rutile-type ruthenium dioxide by r2SCAN -> formation energy from the elements -1.2 eV atom⁻¹ [experiment: formation enthalpy = -305 kJ/mol (tetragonal, 298 K)]